Simulation summary

adsorbate-free Ir(111), surface Ir atom (bonded to 9 Ir, and to S of the adsorbate; 0.1 Å above the adsorbate-free surface's top heavy atom; one of 2 alike) beside intact adsorbed SO2, θ = 0.98 nm⁻² by PBEsol ΔSCF on r²SCAN+rVV10 geometries → BE(Ir 4f7/2) relative to the Fermi edge with single-line experimental calibration 60.54 eV, Ir 4f7/2 core-level shift with respect to the substrate line -0.27 eV